DFT results

PBE gives neutral silicon on the carbon site (site 2 of 2) in rhombohedral ordered Ge<sub>0.5</sub>Si<sub>0.5</sub>C (space group R3m, rhombohedral) (supercell of 28 atoms) an average outward movement of the atoms coordinating the defect site of 0.280 Å and a largest host-atom relaxation distance of 0.280 Å.
PBE predicts that neutral silicon on the carbon site (site 3 of 4) in monoclinic ordered Ge<sub>1.25</sub>Si<sub>0.75</sub>C (space group Pm, monoclinic) (supercell of 24 atoms) has an average outward movement of the atoms coordinating the defect site of 0.239 Å and a largest host-atom relaxation distance of 0.343 Å.
PBE gives neutral lithium on the indium site in cubic LiPtIn<sub>2</sub> (space group Fm-3m, cubic) (supercell of 32 atoms) an average outward movement of the atoms coordinating the defect site of -0.029 Å and a largest host-atom relaxation distance of 0.086 Å.
PBEsol gives the neutral molybdenum vacancy (site 2 of 2) in monoclinic ordered W<sub>0.4</sub>Mo<sub>0.6</sub> (space group C2/m, monoclinic) (supercell of 25 atoms) an average outward movement of the atoms coordinating the defect site of -0.017 Å and a largest host-atom relaxation distance of 0.025 Å.
PBEsol predicts that the neutral germanium vacancy (site 4 of 5) in orthorhombic ordered Ge<sub>0.875</sub>Si<sub>0.125</sub> (space group Pmm2, orthorhombic) (+3% equibiaxial strain in (100) ∥ cubic {110}, supercell size: 32 atoms) has an average outward movement of the atoms coordinating the defect site of -0.301 Å and a largest host-atom relaxation distance of 0.457 Å.
LDA gives the neutral platinum vacancy in orthorhombic ZrPtSi<sub>2</sub> (space group Pmma, orthorhombic) (supercell of 32 atoms) an average outward movement of the atoms coordinating the defect site of -0.015 Å and a largest host-atom relaxation distance of 0.281 Å.
r2SCAN predicts that the neutral manganese vacancy in rutile-type manganese difluoride (supercell of 24 atoms) has an average outward movement of the atoms coordinating the defect site of 0.241 Å and a largest host-atom relaxation distance of 0.314 Å.
PBE gives a neutral Nb-on-Al antisite (site 5 of 6) in TiTa2NbAl12 (space group Pmmm) (32-atom cell) an average outward movement of the atoms coordinating the defect site of 0.020 Å and a largest host-atom relaxation distance of 0.062 Å.
PBEsol predicts that the neutral oxygen vacancy (site 2 of 5) in monoclinic Y<sub>2</sub>HfTiO<sub>7</sub> (space group Cm, monoclinic) (supercell of 33 atoms) has an average outward movement of the atoms coordinating the defect site of 0.040 Å and a largest host-atom relaxation distance of 0.181 Å.
PBEsol gives a neutral Al vacancy (next to 6 Al and 8 Ru) in Ru5CuAl6 (space group Cmmm) (24-atom cell) an average outward movement of the atoms coordinating the defect site of -0.030 Å and a largest host-atom relaxation distance of 0.112 Å.
r2SCAN gives the neutral zinc vacancy in kesterite-type copper zinc tin sulfide (supercell of 32 atoms) an average outward movement of the atoms coordinating the defect site of -0.056 Å and a largest host-atom relaxation distance of 0.101 Å.
r2SCAN gives the neutral nitrogen vacancy (site 1 of 4) in orthorhombic YScIn<sub>2</sub>N<sub>4</sub> (space group Pmm2, orthorhombic) (supercell of 32 atoms) an average outward movement of the atoms coordinating the defect site of -0.006 Å and a largest host-atom relaxation distance of 0.099 Å.
r2SCAN gives the neutral strontium vacancy in cubic KSrNbPO<sub>6</sub> (space group F-43m, cubic) (supercell of 40 atoms) an average outward movement of the atoms coordinating the defect site of 0.025 Å and a largest host-atom relaxation distance of 0.135 Å.
r2SCAN gives the neutral nitrogen vacancy (next to 4 In and 2 Sc) in triclinic ordered Sc<sub>0.5</sub>In<sub>0.5</sub>N (space group P-1, triclinic) (supercell of 24 atoms) an average outward movement of the atoms coordinating the defect site of -0.003 Å and a largest host-atom relaxation distance of 0.152 Å.
PBEsol gives the neutral rhodium vacancy in hexagonal RhCo (space group P-6m2, hexagonal) (+2% biaxial strain in the (0001) plane, 36-atom supercell) an average outward movement of the atoms coordinating the defect site of -0.040 Å and a largest host-atom relaxation distance of 0.066 Å.
r2SCAN gives the neutral potassium vacancy (12-fold site) in tetragonal K<sub>3</sub>NbO<sub>8</sub> (space group I-42m, tetragonal) (supercell of 24 atoms) an average outward movement of the atoms coordinating the defect site of 0.049 Å and a largest host-atom relaxation distance of 0.102 Å.
r2SCAN predicts that the neutral arsenic vacancy in CuPt-ordered GaAs<sub>0.5</sub>Sb<sub>0.5</sub> (space group R3m, rhombohedral) (supercell of 28 atoms) has an average outward movement of the atoms coordinating the defect site of -0.656 Å and a largest host-atom relaxation distance of 2.509 Å.
PBEsol predicts that a neutral Sb vacancy in Na3Sb (space group Cmcm) (under -1.2% of biaxial strain in the (11-20) plane, 32-atom cell) has an average outward movement of the atoms coordinating the defect site of 0.034 Å and a largest host-atom relaxation distance of 0.255 Å.
PBE predicts that the neutral tin vacancy in rhombohedral TiSn<sub>3</sub>S<sub>7</sub>Te (space group R3m, rhombohedral) (supercell of 24 atoms) (remark: doubtful: a reported test of magnetic order or of stability may not show what is said of it) has an average outward movement of the atoms coordinating the defect site of 0.360 Å and a largest host-atom relaxation distance of 1.912 Å.
r2SCAN predicts that a neutral In vacancy in GaInN2 (space group P3m1) (36-atom cell) has an average outward movement of the atoms coordinating the defect site of 0.065 Å and a largest host-atom relaxation distance of 0.197 Å.
PBEsol predicts that a neutral Sc-on-Si antisite in thortveitite (Sc2Si2O7) (space group C2/m) (33-atom cell) has an average outward movement of the atoms coordinating the defect site of 0.241 Å and a largest host-atom relaxation distance of 0.391 Å.
r2SCAN gives a neutral Ta vacancy in TiTaSi4 (space group F222) (48-atom cell) an average outward movement of the atoms coordinating the defect site of -0.085 Å and a largest host-atom relaxation distance of 0.208 Å.
PBEsol predicts that the neutral aluminum vacancy in hexagonal InAlO<sub>3</sub> (space group P6<sub>3</sub>/mmc, hexagonal) (supercell of 30 atoms) has an average outward movement of the atoms coordinating the defect site of 0.195 Å and a largest host-atom relaxation distance of 0.248 Å.
PBEsol gives the neutral indium vacancy in monoclinic In<sub>2</sub>GeSiO<sub>7</sub> (space group Cm, monoclinic) (supercell of 33 atoms) an average outward movement of the atoms coordinating the defect site of 0.322 Å and a largest host-atom relaxation distance of 0.656 Å.
PBE gives neutral phosphorus on the aluminum site (next to 3 As and 1 P) in rhombohedral ordered AlP<sub>0.5</sub>As<sub>0.5</sub> (space group R3m, rhombohedral) (supercell of 64 atoms) an average outward movement of the atoms coordinating the defect site of 0.058 Å and a largest host-atom relaxation distance of 0.121 Å.
PBE gives a neutral Al vacancy in Ga3AlN4 (space group C2/m) (32-atom cell) an average outward movement of the atoms coordinating the defect site of 0.186 Å and a largest host-atom relaxation distance of 0.202 Å.
PBEsol predicts that a neutral Ag-on-Cu antisite (next to 2 Ag, 4 Al and 6 Pt) in Pt5AgCu3Al3 (space group P2/m) (24-atom cell) has an average outward movement of the atoms coordinating the defect site of 0.045 Å and a largest host-atom relaxation distance of 0.133 Å.
PBEsol predicts that neutral aluminum on the nickel site (site 2 of 2) in tetragonal Ru<sub>3</sub>IrNi<sub>2</sub>Al<sub>6</sub> (space group P4mm, tetragonal) (supercell of 24 atoms) has an average outward movement of the atoms coordinating the defect site of 0.115 Å and a largest host-atom relaxation distance of 0.146 Å.
PBEsol gives the neutral tin vacancy (6-fold site) in rhombohedral Hf<sub>3</sub>Sn<sub>3</sub>N<sub>8</sub> (space group R-3m, rhombohedral) (supercell of 28 atoms) an average outward movement of the atoms coordinating the defect site of 0.136 Å and a largest host-atom relaxation distance of 0.139 Å.
PBE gives the neutral yttrium vacancy in B1 yttrium monosulfide (supercell of 32 atoms) an average outward movement of the atoms coordinating the defect site of -0.015 Å and a largest host-atom relaxation distance of 0.015 Å.
PBE gives a neutral Si-on-Nb antisite in Ti2NbTaSi4 (space group Pmmm) (32-atom cell) an average outward movement of the atoms coordinating the defect site of 0.011 Å and a largest host-atom relaxation distance of 0.305 Å.
PBEsol gives neutral aluminum on the indium site (site 2 of 2) in tetragonal In<sub>2</sub>GaAlN<sub>4</sub> (space group I-4, tetragonal) (supercell of 32 atoms) an average outward movement of the atoms coordinating the defect site of -0.196 Å and a largest host-atom relaxation distance of 0.198 Å.